r2SCAN+rVV10 gives carbon (C) (P6₃/mmc) (graphitic structure, in tension along [10-10], other stresses relaxed) a minimum phonon frequency over q-points commensurate with a small supercell at a tensile strain of 15% (excluding acoustic modes at Γ, imaginary given as negative) of 1.17 THz.
r2SCAN gives tungsten (W) (Im3̄m) (in tension along [111], other stresses relaxed) a minimum phonon frequency over q-points commensurate with a small supercell at a tensile strain of 22.5% (excluding acoustic modes at Γ, imaginary given as negative) of 2.25 THz.
r2SCAN predicts that aluminum (Al) (Fm3̄m) (in uniaxial strain normal to (100), lateral lattice held) has a minimum phonon frequency over q-points commensurate with a small supercell at a tensile strain of 15% (excluding acoustic modes at Γ, imaginary given as negative) of 2.04 THz and a minimum phonon frequency over q-points commensurate with a small supercell at a tensile strain of 21% (excluding acoustic modes at Γ, imaginary given as negative) of -0.09 THz.